Calculated properties

## oxygen vacancy near the a-Al2O3/a-InGa3Zn2O8 interface, 0.4 Å from interface 2 in a-Al2O3, coordinated by 2 Al, 1 Ga and 1 In
HSE06 hybrid DFT results
remark: one site in one model; one charge is only metastable; includes a wider rearrangement of the stack; not converged with the cell's size; a lower structure may be missing; this method missed its lab check
trap energy ET − EV for the +2/+1 transition, with respect to the a-InGa3Zn2O8 valence band: 4.52 eV
CTL (+2/+1) depth below the a-InGa3Zn2O8 CBM: -1.66 eV
trap energy ET − EV for the +2/+1 transition, with respect to the a-Al2O3 valence band: 4.15 eV
CTL (+2/+1) depth below the a-Al2O3 CBM: 1.28 eV